{"formula": "fluorinated wurtzite ZnO(10-10), with 11.9 F per nm²", "case": "surface Zn atom (bonded to 3 F and O; 1.4 Å below the surface's top heavy atom; one of 4 alike)", "xc": "HSE06 ΔSCF on r2SCAN+rVV10 geometries", "remark": "its lab check passed, but had no case like this; the surface is metastable, as it has a lower form", "ΔE_B(Zn 2p3/2) relative to the substrate line [eV]": 0.85}
{"formula": "bare amorphous InGaZnO4", "case": "surface Zn atom (bonded to H and 3 O; 1.7 Å below the adsorbate-free surface's top heavy atom) beside intact adsorbed SiHMe3, coverage 0.86 per nm²", "xc": "r2SCAN ΔSCF on r2SCAN+rVV10 geometries", "remark": "its lab check passed, but had no case like this; one small patch, and a learned potential made the glass; at best metastable, as a reacted form is lower", "ΔE_B(Zn 2p3/2) relative to the substrate line [eV]": 0.51, "initial-state part of BE(Zn 2p3/2) − BE(substrate Zn 2p3/2) [eV]": 0.62, "final-state contribution to the Zn 2p3/2 core-level shift relative to the substrate peak [eV]": -0.11}